* Au₆Ca₂Sb, (101̄0) surface slab, approximately 11 Å thick, indexed in the ordered unit cell, with Cu on the outermost Au sites: PBEsol average distance from each atom to its closest neighbor 2.664 Å, vertical height h between the lowest and highest atoms 8.406 Å, dNN between a substituted site and the rest of the film 2.514 Å
* GaIn₄As₄Sb(100) surface (I4̄m2), 4.3 Å thick film: r²SCAN average distance from each atom to its closest neighbor 2.563 Å, film thickness (nucleus to nucleus) 3.599 Å, shortest nearest-neighbor distance 2.391 Å
* Ni₂PdB(001) surface (Cmcm), 6.6 Å thick film: r²SCAN average distance from each atom to its closest neighbor 2.075 Å, film thickness (nucleus to nucleus) 5.555 Å, shortest nearest-neighbor distance 1.996 Å
* InBiSe2 (R3m), (11-20) surface, 6.3 Å film: HSE06 average distance from each atom to its closest neighbor 2.726 Å, film thickness (nucleus to nucleus) 4.547 Å, shortest nearest-neighbor distance 2.600 Å
* Ti₃HfC₂N₂(110) surface (P4mm), 6.5 Å thick film: r²SCAN average distance from each atom to its closest neighbor 2.091 Å, film thickness (nucleus to nucleus) 4.601 Å, shortest nearest-neighbor distance 1.986 Å
* Al₄PtSi(101̄0) surface (R3̄m), 7.3 Å thick film: r²SCAN average distance from each atom to its closest neighbor 2.491 Å, film thickness (nucleus to nucleus) 6.096 Å, shortest nearest-neighbor distance 2.411 Å
* Sn₂In₃PdCa₃(101̄0) surface (P6̄2m), 19.6 Å thick film: r²SCAN average distance from each atom to its closest neighbor 2.968 Å, film thickness (nucleus to nucleus) 18.29 Å, shortest nearest-neighbor distance 2.844 Å
* SrBa₂S₃, (100) surface slab, around 11 Å thick, {110} surface in the parent cubic setting, substitutional Ca on the outermost Ba sites: PBEsol average distance from each atom to its closest neighbor 2.898 Å, vertical height h between the lowest and highest atoms 8.645 Å, dNN between a substituted site and the rest of the film 2.706 Å
* AlCoIrMg(110) surface (F4̄3m), 4.2 Å thick film: PBEsol average distance from each atom to its closest neighbor 2.526 Å, film thickness (nucleus to nucleus) 3.244 Å, shortest nearest-neighbor distance 2.498 Å
* Zn₂Ca₃Ge₄(110) surface (C2/m), 11.7 Å thick film: r²SCAN average distance from each atom to its closest neighbor 2.685 Å, film thickness (nucleus to nucleus) 10.70 Å, shortest nearest-neighbor distance 2.494 Å
* PtPdSb₂(101̄0) surface (P3̄m1), 7.1 Å thick film: r²SCAN average distance from each atom to its closest neighbor 2.683 Å, film thickness (nucleus to nucleus) 5.699 Å, shortest nearest-neighbor distance 2.675 Å
* AgCuAl2Te4 (I-42m), (100) surface, 12.1 Å film: HSE06 average distance from each atom to its closest neighbor 2.580 Å, film thickness (nucleus to nucleus) 12.65 Å, shortest nearest-neighbor distance 2.424 Å
* AlAg(001) surface (Fd3̄m), 8.0 Å thick film: r²SCAN average distance from each atom to its closest neighbor 2.797 Å, film thickness (nucleus to nucleus) 6.056 Å, shortest nearest-neighbor distance 2.771 Å
* Ni₅PtCo(112̄0) surface (R3m), 5.1 Å thick film: PBEsol average distance from each atom to its closest neighbor 2.370 Å, film thickness (nucleus to nucleus) 4.148 Å, shortest nearest-neighbor distance 2.308 Å
* Hf₂Y₂N₃(010) surface (C2/m), 8.4 Å thick film: r²SCAN average distance from each atom to its closest neighbor 2.173 Å, film thickness (nucleus to nucleus) 6.896 Å, shortest nearest-neighbor distance 2.053 Å
* CaAg3Ga3 (P21/m), (010) surface, 6.5 Å film: PBEsol average distance from each atom to its closest neighbor 2.690 Å, film thickness (nucleus to nucleus) 4.888 Å, shortest nearest-neighbor distance 2.577 Å
* Al₇NiTi₄(001) surface (Immm), 12.0 Å thick film: r²SCAN average distance from each atom to its closest neighbor 2.677 Å, film thickness (nucleus to nucleus) 9.990 Å, shortest nearest-neighbor distance 2.651 Å
* AgAlSe2 (P3m1), (11-20) surface, 5.6 Å film: HSE06 average distance from each atom to its closest neighbor 2.424 Å, film thickness (nucleus to nucleus) 4.270 Å, shortest nearest-neighbor distance 2.341 Å
* PtRu₆Ta₅(001) surface (Immm), 19.0 Å thick film: r²SCAN average distance from each atom to its closest neighbor 2.633 Å, film thickness (nucleus to nucleus) 17.44 Å, shortest nearest-neighbor distance 2.507 Å
* Ni₂FeMn(112̄0) surface (R3m), 4.9 Å thick film: PBEsol (remark: doubtful) average distance from each atom to its closest neighbor 2.364 Å, film thickness (nucleus to nucleus) 3.727 Å, shortest nearest-neighbor distance 2.350 Å
* AlTa₂C MAX phase(101̄0) surface (P6₃/mmc), 5.3 Å thick film: r²SCAN average distance from each atom to its closest neighbor 2.280 Å, film thickness (nucleus to nucleus) 5.851 Å, shortest nearest-neighbor distance 2.138 Å
* AlCoMn₂(110) surface (P4mm), 8.0 Å thick film: r²SCAN average distance from each atom to its closest neighbor 2.481 Å, film thickness (nucleus to nucleus) 6.479 Å, shortest nearest-neighbor distance 2.414 Å
* chromium disilicide(010) surface (Fddd), 9.5 Å thick film: r²SCAN average distance from each atom to its closest neighbor 2.419 Å, film thickness (nucleus to nucleus) 8.954 Å, shortest nearest-neighbor distance 2.360 Å
* YbCeSe3 (Cmcm), (110) surface, 3.8 Å film: PBEsol average distance from each atom to its closest neighbor 2.756 Å, film thickness (nucleus to nucleus) 2.664 Å, shortest nearest-neighbor distance 2.736 Å